First-principles data

monoclinic Nb₆GeC₃ (space group P2₁/m) by r²SCAN => mean interband contribution to Im ε between 800 and 2500 nm 44.3, spectrally averaged (700–1350 nm) volume-normalised absorption of a small nanosphere in water 4.4 μm² per μm³, spectrally averaged (400–700 nm) volume-normalised absorption of a small nanosphere in water 13.1 μm² per μm³
monoclinic Tl₅As (space group C2/m) by r²SCAN => volume per atom 29.2 Å3/atom